DFT results

compound, symmetry, functional, remark, E − E_anatase [meV per atom]
rutile TiO2, -, revPBE, doubtful: it includes the strain energy of another functional's geometry, 43.85
SiO2, C2/m, GGA-PBEsol, -, 45.18